We ran PBEsol on the band of the wag of CH2 bonded to two C (mixed with the twist of CH2 bonded to C and N; rock of CH2 bonded to C and N; the lower in wavenumber of 2 such; one mode per cell) at the reacting site after the step O-H* + SiMe3(NC4H8) → O-SiMe2(NC4H8)* + CH4 on SiO2(101) (α-cristobalite, 4.9 single silanols/nm²) (1.6 nm² supercell) (remark: not checked against measurements; the product may have lower forms) and found that its IR intensity per cell with the field normal to the surface is 11 km/mol.